HSE06 on r2SCAN geometries run on low-density amorphous structure of InGaZnO4 at 5.24 grams per cubic centimetre, O atom (bonded to 2 In and 1 Ga; 3.69 Å from the defect) at interstitial H (charge -1; as a hydroxyl; nearest metals Zn at 2.5 Å, In at 2.5 Å, In at 2.6 Å, Zn at 2.6 Å and In at 3.6 Å) (remark: such values missed their lab check; a learned potential made the glass; metals trap two of the electrons, and in HSE06 such forms are almost never as stable as charge +1; includes a lasting rearrangement of the glass) finished: oxygen-17 quadrupolar coupling C_Q = 6.01 MHz
LAK on r2SCAN geometries run on In-Ga-Zn oxide (amorphous, 10:1:1 metal atomic ratio), O atom (bonded to 4 In; 3.42 Å from the defect) at an O vacancy holding one H (charge -1; as H on metal; the missing O was bonded to 3 In; nearest metals In at 2.1 Å, In at 2.2 Å, In at 2.4 Å, Ga at 2.9 Å and In at 3.5 Å) (remark: such values missed their lab check; a learned potential made the glass; it may ionize in a larger cell; metals trap two of the electrons, and in HSE06 such forms are almost never as stable as charge +1; includes a lasting rearrangement of the glass) finished: oxygen-17 quadrupolar coupling C_Q = 1.97 MHz
r2SCAN with semicore states run on In-Ga-Zn oxide (amorphous, 2:3:1 metal atomic ratio), O atom (bonded to 1 In, 2 Ga and 1 Zn at 1.92 to 2.43 Å), pristine structure from quench run 1 (remark: such values missed their lab check; a learned potential made the glass) finished: oxygen-17 quadrupolar coupling C_Q = 3.58 MHz
HSE06 on r2SCAN geometries run on In-Ga-Zn oxide (amorphous, 3:1:2 metal atomic ratio), O atom (bonded to 3 In and 1 Zn at 1.90 to 2.35 Å), pristine structure from quench run 3 (remark: such values missed their lab check; a learned potential made the glass) finished: oxygen-17 quadrupolar coupling C_Q = 1.96 MHz
HSE06 on r2SCAN geometries run on In-Ga-O in the amorphous phase (In:Ga at. ratio 1:2), O atom (bonded to 1 In and 2 Ga; 3.68 Å from the defect) at interstitial H (charge -1; as a hydroxyl; nearest metals In at 2.6 Å, In at 2.8 Å, Ga at 2.9 Å, Ga at 3.0 Å and Ga at 3.4 Å) (remark: such values missed their lab check; a learned potential made the glass; metals trap two of the electrons, and in HSE06 such forms are almost never as stable as charge +1) finished: oxygen-17 quadrupolar coupling C_Q = 4.76 MHz
LAK on r2SCAN geometries run on In-Ga-Zn oxide (amorphous, 1:3:2 metal atomic ratio), O atom (bonded to 1 In and 2 Ga at 1.82 to 2.12 Å), pristine structure from quench run 1 (remark: such values missed their lab check; a learned potential made the glass) finished: oxygen-17 quadrupolar coupling C_Q = 3.99 MHz
LAK on r2SCAN geometries run on In-Ga-Zn oxide (amorphous, 1:4:1 metal atomic ratio), O atom (bonded to 4 Ga; to 3 Ga without the defect; 3.33 Å from the defect) at interstitial H (charge -1; as a hydroxyl; nearest metals Ga at 2.4 Å, Ga at 2.4 Å, Ga at 2.4 Å, Ga at 2.5 Å and Ga at 2.8 Å) (remark: such values missed their lab check; a learned potential made the glass; it may ionize in a larger cell; metals trap two of the electrons, and in HSE06 such forms are almost never as stable as charge +1) finished: oxygen-17 quadrupolar coupling C_Q = 3.72 MHz
HSE06 on r2SCAN geometries run on In-Ga-Zn oxide (amorphous, 2:1:1 metal atomic ratio), O atom (bonded to 2 In, 1 Ga and 1 Zn at 1.94 to 2.22 Å), pristine structure from quench run 1 (remark: such values missed their lab check; a learned potential made the glass; the sign means little, as η is near 1) finished: oxygen-17 quadrupolar coupling C_Q = 2.35 MHz